{"formula": "(101) surface of α-cristobalite SiO₂ with 4.9 Q³ silanols/nm²", "case": "band of the antisymmetric deformation of CH3 bonded to N (12 modes per cell) at the reacting site after the step Hf-O-H* + Hf(NMe2)4 → Hf-O-Hf(NMe2)3* + HNMe2 (earlier: HfCl4 binds at O-H and loses Cl as HCl, then H2O replaces the grafted group's Cl with OH, releasing HCl (three times)), 1.6 nm² cell", "xc": "r²SCAN+rVV10", "remark": "such values missed their lab check in r2SCAN+rVV10; the product may have lower forms", "harmonic wavenumber of the band's lowest mode [cm-1]": 1446, "harmonic wavenumber of the band's highest mode [cm-1]": 1514}
{"formula": "bare (0001)-oriented Ru", "case": "band of the skeletal bend at C bonded to O and W (mixed with the skeletal bend at C bonded to O, two Ru and W; skeletal bend at W bonded to five C and four Ru; the lower in wavenumber of 2 such; 2 modes per cell) at the reacting site after the step W(CO)6 → W(CO)5* + CO*, 1.0 nm² cell", "xc": "r²SCAN+rVV10", "remark": "such values missed their lab check in r2SCAN+rVV10; the product may have lower forms", "harmonic wavenumber of the band's lowest mode [cm-1]": 367, "harmonic wavenumber of the band's highest mode [cm-1]": 376}
{"formula": "otherwise H-terminated Si(110)", "case": "band of the bend of SiH bonded to Ge and two Si (mixed with the bend of SiH bonded to three Si; 3 modes per cell) beside the reacting site before the step SiH2Cl2(g) → SiHCl2* + H* (at two bonded surface atoms (bare Ge and bare Ge)), 1.3 nm² cell", "xc": "r²SCAN+rVV10", "harmonic wavenumber of the band's lowest mode [cm-1]": 605, "harmonic wavenumber of the band's highest mode [cm-1]": 652}
{"formula": "hydroxyl-covered (0001) face of alpha-Al₂O₃ with 15.3 bridged OH groups/nm²", "case": "band of the O-H stretch of OH bonded to two Al (2 modes per cell) at the reacting site before the step O-H* + (O)2HfCl2* → (O)3HfCl* + HCl (earlier: HfCl4 binds at O-H and loses Cl as HCl, then the grafted group loses Cl as HCl to another O-H), 1.4 nm² cell", "xc": "r²SCAN+rVV10", "remark": "such values missed their lab check in r2SCAN+rVV10", "harmonic wavenumber of the band's lowest mode [cm-1]": 3778, "harmonic wavenumber of the band's highest mode [cm-1]": 3806}